Q: What does r²SCAN+rVV10 give for the reaction C4H10O3P* + H* → BuPO3H2 at a full inhibitor layer of butylphosphonic acid (bound by BuPO3H2 + OH* → PC4H10O3* + H2O; 3.4 per nm²) on amorphous SiO₂ surface with an OH density of 4.1 nm⁻² (1.45 nm² supercell) (remark: one patch of a glass that a learned potential made; the slab has a lower form)?
A: The atoms-in-molecules (AIM) charge of the reacting Si atom at the transition state is 3.32 e and the atoms-in-molecules (AIM) charge of the reacting H atom at the transition state is 0.67 e.

Task: estimate the r²SCAN+rVV10 result for the reaction Mo(NMe2)4 → MoC8H24N4* (in which the surface's N-Si bond parts; Mo(NMe2)4 = tetrakis(dimethylamido)molybdenum) on amorphous Si3N4 with 4.3 NH2 and 4.3 NH per nm² (1.16 nm² cell) (remark: a structure isn't fully relaxed; one patch of a glass that a learned potential made; the slab has a lower form).
Answer: atoms-in-molecules (AIM) charge of the reacting Si atom at the transition state 3.08 e